First-principles data

Formula; Case; Functional; Remark; ΔE_B(O 1s, initial state) with respect to the pristine-film O average [eV]; Initial-state O 1s core-level shift (CLS) from the same atom's binding energy in the pristine structure [eV]
amorphous In-Zn mixed oxide with a molar In-to-Zn ratio of 1:5; "O atom (bonded to 4 Zn; 3.29 Å from the defect) at interstitial H (charge +1; as a hydroxyl; nearest metals Zn at 2.3 Å, Zn at 2.3 Å, Zn at 2.6 Å, Zn at 2.6 Å and Zn at 2.7 Å)"; DFT-r2SCAN; "not checked against measurements; a learned potential made the glass; without the cell's charged background, about 0.2 eV higher per unit of positive charge; with the core hole its sign may differ"; 0.20; -0.09
amorphous Ga-Zn mixed oxide with a molar Ga-to-Zn ratio of 1:5; "O atom (bonded to 4 Zn; 3.58 Å from the defect) at interstitial H (charge -1; as a hydroxyl; nearest metals Zn at 2.4 Å, Zn at 2.5 Å, Zn at 2.5 Å, Zn at 2.8 Å and Zn at 3.1 Å)"; DFT-r2SCAN; "not checked against measurements; a learned potential made the glass; it may ionize in a larger cell; metals trap two of the electrons, and in HSE06 such forms are almost never as stable as charge +1; without the cell's charged background, about 0.2 eV higher per unit of positive charge; with the core hole its sign may differ"; -0.40; 0.17
amorphous In-Zn mixed oxide with a molar In-to-Zn ratio of 2:1; "O atom (bonded to 3 In and 1 Zn; 2.83 Å from the defect) at an O vacancy holding one H (charge +1; as H on metal; the missing O was bonded to 3 In; nearest metals In at 2.0 Å, In at 2.3 Å, In at 3.4 Å, In at 3.6 Å and In at 3.8 Å)"; DFT-r2SCAN; "not checked against measurements; a learned potential made the glass; without the cell's charged background, about 0.2 eV higher per unit of positive charge; with the core hole its sign may differ"; -0.13; -0.01
amorphous In-Ga oxide (In:Ga = 1:2); "O atom (bonded to 1 In and 2 Ga; 3.21 Å from the defect) at interstitial H (charge +1; as a hydroxyl; nearest metals Ga at 2.4 Å, Ga at 2.4 Å, Ga at 3.0 Å, Ga at 3.1 Å and In at 3.4 Å)"; DFT-r2SCAN; "not checked against measurements; a learned potential made the glass; without the cell's charged background, about 0.2 eV higher per unit of positive charge; with the core hole its sign may differ"; -0.15; 0.07
amorphous In-Ga-Zn-O (In:Ga:Zn = 2:3:1); "O atom (bonded to 2 In and 2 Zn; 3.16 Å from the defect) at an O vacancy (charge +2; the missing O was bonded to 2 Ga and 1 Zn; nearest metals Ga at 1.7 Å, Ga at 2.3 Å, Zn at 2.5 Å, Ga at 3.4 Å and Zn at 3.7 Å)"; DFT-r2SCAN; "not checked against measurements; a learned potential made the glass; includes a lasting rearrangement of the glass; without the cell's charged background, about 0.2 eV higher per unit of positive charge; with the core hole its sign may differ"; -0.16; 0.12
amorphous In-Ga-Zn-O (In:Ga:Zn = 3:1:1); "O atom (bonded to 2 In and 1 Ga; 3.72 Å from the defect) at an O vacancy holding two H (charge 0; as two H on metals; the missing O was bonded to 3 In and 1 Zn; nearest metals In at 2.1 Å, In at 2.1 Å, Zn at 2.3 Å, In at 2.5 Å and Zn at 2.9 Å)"; DFT-r2SCAN; "not checked against measurements; a learned potential made the glass; with the core hole its sign may differ"; -0.39; 0.05
amorphous In-Ga-Zn-O (In:Ga:Zn = 2:1:3); "O atom (bonded to 2 In and 2 Zn; 2.38 Å from the defect) at an O vacancy holding two H (charge 0; as two H on metals; the missing O was bonded to 4 In; nearest metals In at 2.2 Å, In at 2.3 Å, In at 2.4 Å, In at 2.8 Å and Zn at 3.0 Å)"; DFT-r2SCAN; "not checked against measurements; a learned potential made the glass; with the core hole its sign may differ"; 0.11; 0.17
amorphous Ga-Zn mixed oxide with a molar Ga-to-Zn ratio of 5:1; "O atom (bonded to 3 Ga; 3.34 Å from the defect) at an O vacancy holding one H (charge +1; as H on metal; the missing O was bonded to 2 Ga and 1 Zn; nearest metals Ga at 1.6 Å, Zn at 2.3 Å, Ga at 2.8 Å, Ga at 2.8 Å and Ga at 3.2 Å)"; DFT-r2SCAN; "not checked against measurements; a learned potential made the glass; without the cell's charged background, about 0.2 eV higher per unit of positive charge; with the core hole its sign may differ"; 0.01; 0.00
amorphous In-Ga oxide (In:Ga = 3:1); "O atom (bonded to 4 In; to 3 In without the defect; 3.65 Å from the defect) at an O vacancy with one H 3.2 Å away (charge -1; as H on metal; the missing O was bonded to 4 In; the metals nearest to the vacant site are In at 1.8 Å, In at 1.8 Å, In at 2.4 Å, In at 3.8 Å and In at 3.8 Å)"; DFT-r2SCAN; "not checked against measurements; a learned potential made the glass; metals trap two of the electrons, and in HSE06 such forms are almost never as stable as charge +1; without the cell's charged background, about 0.2 eV higher per unit of positive charge; with the core hole its sign may differ"; 0.07; 0.19
amorphous-phase InGaZnO4; "O atom (bonded to 1 In, 1 Ga and 1 Zn; 3.31 Å from the defect) at an O vacancy holding one H (charge -1; as H on metal; the missing O was bonded to 1 In, 1 Ga and 1 Zn; nearest metals Zn at 1.7 Å, In at 1.9 Å, Ga at 2.3 Å, Ga at 2.6 Å and Ga at 3.1 Å)"; DFT-r2SCAN; "not checked against measurements; a learned potential made the glass; it may ionize in a larger cell; metals trap two of the electrons, and in HSE06 such forms are almost never as stable as charge +1; without the cell's charged background, about 0.2 eV higher per unit of positive charge; with the core hole its sign may differ"; -0.43; -0.10
amorphous-phase In2O3; "O atom (bonded to 4 In; 1.92 Å from the defect) at interstitial H (charge +1; as a hydroxyl; nearest metals In at 2.6 Å, In at 2.7 Å, In at 2.8 Å, In at 2.9 Å and In at 2.9 Å)"; DFT-r2SCAN; "not checked against measurements; a learned potential made the glass; without the cell's charged background, about 0.2 eV higher per unit of positive charge; with the core hole its sign may differ"; 0.33; 0.16
amorphous In-Ga mixed oxide with a molar In-to-Ga ratio of 2:1; "O atom (bonded to 1 In and 2 Ga; 3.11 Å from the defect) at an O vacancy (charge 0; the missing O was bonded to 2 In and 1 Ga; nearest metals Ga at 1.6 Å, In at 1.9 Å, In at 2.6 Å, Ga at 3.1 Å and In at 3.6 Å)"; DFT-r2SCAN; "not checked against measurements; a learned potential made the glass; with the core hole its sign may differ"; 0.22; -0.18
amorphous In-Ga oxide (In:Ga = 1:5); "O atom (bonded to 1 In and 3 Ga; to 1 In and 2 Ga without the defect; 3.82 Å from the defect) at an O vacancy (charge 0; the missing O was bonded to 3 Ga; nearest metals Ga at 1.9 Å, Ga at 2.2 Å, Ga at 2.4 Å, Ga at 2.6 Å and Ga at 3.9 Å)"; DFT-r2SCAN; "not checked against measurements; a learned potential made the glass; with the core hole its sign may differ"; -0.14; -0.09
amorphous In-Ga-Zn-O (In:Ga:Zn = 3:2:1); "O atom (bonded to 3 In; 3.50 Å from the defect) at interstitial H (charge -1; as H on metal; nearest metals In at 1.8 Å, In at 1.9 Å, In at 2.7 Å, In at 3.0 Å and Zn at 3.2 Å)"; DFT-r2SCAN; "not checked against measurements; a learned potential made the glass; usually not the lowest form at this charge; without the cell's charged background, about 0.2 eV higher per unit of positive charge; with the core hole its sign may differ"; -0.33; -0.05
amorphous In-Ga-Zn oxide (In:Ga:Zn = 5:1:6); "O atom (bonded to 3 In and 1 Zn; 3.68 Å from the defect) at an O vacancy (charge 0; the missing O was bonded to 3 In; nearest metals In at 1.5 Å, In at 2.2 Å, In at 2.6 Å, In at 3.5 Å and Zn at 3.5 Å)"; DFT-r2SCAN; "not checked against measurements; a learned potential made the glass; includes a lasting rearrangement of the glass; with the core hole its sign may differ"; -0.27; 0.04
amorphous In-Ga-Zn oxide (In:Ga:Zn = 2:1:1); "O atom (bonded to 4 In; 3.23 Å from the defect) at an O vacancy holding one H (charge +1; as H on metal; the missing O was bonded to 1 In, 2 Ga and 1 Zn; nearest metals Ga at 1.8 Å, Zn at 1.8 Å, In at 2.2 Å, Ga at 2.9 Å and In at 3.7 Å)"; DFT-r2SCAN; "not checked against measurements; a learned potential made the glass; without the cell's charged background, about 0.2 eV higher per unit of positive charge; with the core hole its sign may differ"; 0.12; -0.14